Computed values

[rev-vdW-DF2//r2SCAN+rVV10] a-HfO2 (6.7 OH/nm²), tetraisopropoxohafnium adsorbed, 2.39 nm² of surface per supercell (remark: not checked against measurements; one patch of a glass that a learned potential made): non-dissociative adsorption energy (negative if bound) = -2.86 eV
[r2SCAN+rVV10] clean TiN(100) surface, reaction AlH3(NMe3) → AlH3* + NMe3* (AlH3(NMe3) = trihydrido(trimethylamine)aluminium), 1.16 nm² of surface per supercell (remark: its electronic state is in doubt; the saddle may be that of another motion): Al–N separation at the saddle point for the bond that breaks = 3.69 Å, lower bound on the imaginary frequency of the transition state = 53 cm⁻¹, zero-point vibrational energy (ZPVE) correction to the transition-state energy vs separated reactants = 0.00 eV